Computed values

r²SCAN run on Y3Si(100) [Pnma, orthorhombic] finished: work function = 3.11 eV
r²SCAN run on YAu3Ga2 [Pnma], (110) surface finished: work function = 4.17 eV
r²SCAN run on Cu4Hf3(107) [I4/mmm, tetragonal] finished: work function = 4.15 eV
r²SCAN run on GaMn6CaGe5(11-20) [P-6m2, hexagonal] finished: work function = 3.81 eV
r²SCAN run on SnLa3Si(010) [Cmmm, orthorhombic] finished: work function = 2.75 eV
r²SCAN run on Ga5ZnTi4(211) [P4/m, tetragonal] finished: work function = 4.38 eV
r²SCAN run on Ga5Mn2Hf(101) [I4/mmm, tetragonal] finished: work function = 4.40 eV
r²SCAN run on Ni2CoSc4(001) [I4/mmm, tetragonal] finished: work function = 3.43 eV